[HSE06, with a whole hole] triclinic gadolinium copper oxide (Gd3CuO6) in P-1, #2, element: O, hole: whole: first inflection point of the O K-edge (HSE06) = 526.8 eV, HSE06 position of the first O K-edge XANES peak = 527.11 eV, X-ray absorption cross-section at the first maximum of the oxygen K edge calculated with HSE06 = 0.328 Mb, O K-edge XAS energy at maximum intensity, E_max (HSE06) = 537.0 eV